Q: What does r²SCAN+rVV10 on r²SCAN geometries give for the recoil ejection of F from the surface of Si(100)(2×1) with Cl–Si–Si–Cl dimers after replacement of Cl by F to a coverage of 1.7 × 10¹⁴ atoms/cm² (F bonded to 1 surface Si atom and 0.44 Å lower than the highest atom, initial velocity along the outward normal, 1.18 nm² supercell, T = 0 K) (remark: the same calculation in r2SCAN missed its lab check on differences between elements' cohesive energies)?
A: The rigid dissociation energy for loss of neutral F (no atoms relaxed) is 5.80 eV.

Task: estimate the PBEsol on r²SCAN geometries result for the recoil ejection of GeH2 from the surface of dimerized Si₀.₅Ge₀.₅(100) (2×1) precovered with one H per dimer atom and loaded with an additional 4.9 HCl per nm² (kick along the outward normal to the group GeH2 as a whole, which has 1 Ge-Si and 1 Ge-Ge bonds to the surface and whose Ge lies 3.36 Å below the highest atom, 1.22 nm² cell at 0 K) (remark: not checked against measurements).
Answer: energy to remove a neutral GeH₂ fragment to infinity without any relaxation 4.38 eV